Q: What does one-shot HSE06 on r2SCAN+rVV10 orbitals and geometries give for a free-standing (111) slab of polar orthorhombic (Pca21) ZrO$_{2}$ with 4 cation layers (spontaneous polarization along c, positive termination takes up 1 OH⁻ and negative termination 1 H⁺, both per 46 Å²) (remark: not checked against measurements; sensitive to the arrangement of H)?
A: The ionization potential change ΔI compared with the bare slab (bulk valence band top to vacuum level, both faces averaged) is -0.72 eV.

Q: What does one-shot HSE06 on r2SCAN+rVV10 orbitals and geometries give for a free-standing (010) slab of polar orthorhombic (Pca21) HfO$_{2}$ with 6 cation layers (polar c axis, coverage of 4 H$_{2}$O per 26 Å² on each face) (remark: not checked against measurements; some molecules are loosely bound and turn easily; sensitive to the arrangement of H)?
A: The ionization potential change ΔI compared with the bare slab (bulk valence band top to vacuum level, both faces averaged) is -0.01 eV.